Calculated properties

compound  space group  functional  remark  formation energy by the RPA [eV per atom]  observed
pentaniobium trisilicide  I4/mcm  the RPA on formation and cohesion (on PBEsol's orbitals)  -  -0.70  formation enthalpy -452.2 kJ/mol, or -0.5858 eV/atom
CdNi4Zr  F-43m  the RPA on formation and cohesion (on PBEsol's orbitals)  from hcp Zr  -0.36  -
CeNi2  Fd-3m  the RPA on formation and cohesion (on PBEsol's orbitals)  -  -0.33  -
titanium diantimonide  I4/mcm  the RPA on formation and cohesion (on PBEsol's orbitals)  from hcp Ti  -0.48  -